rhombohedral B₅Bi₂As₂Sb in #160 by DFT (LDA) => hole mass (harmonic mean over directions) 0.205 m_e
tetragonal BeAg₂I₄ in #121 by GFN1-xTB (tight binding) => hole mass (harmonic mean over directions) 0.831 m_e, shear modulus (Hill average) 6.75 GPa, Young's modulus (Hill average) 17.73 GPa, elastic constant C11 18.93 GPa, elastic constant C12 11.35 GPa
Ca2Sb2O7 in C2/m by DFT-r2SCAN (remark: doubtful) => hole mass (harmonic mean over directions) 2.397 m_e
cubic CsRb₂P in #225 by DFT-r2SCAN => hole mass (harmonic mean over directions) 0.955 m_e
tetragonal Ga₄Al₂P₃As₃ in #115 by DFT-PBEsol => hole mass (harmonic mean over directions) 0.202 m_e, shear modulus (Hill average) 45.92 GPa, Young's modulus (Hill average) 115.1 GPa, elastic constant C11 148.2 GPa, elastic constant C12 29.02 GPa
monoclinic Na₂ScAsS₄ in #10 by DFT-r2SCAN => hole mass (harmonic mean over directions) 0.451 m_e
rhombohedral In₂Al₅As₇ in #160 by DFT (LDA) => hole mass (harmonic mean over directions) 0.165 m_e
trigonal Al₆N₅P in #157 by DFT-r2SCAN (remark: doubtful) => hole mass (harmonic mean over directions) 0.863 m_e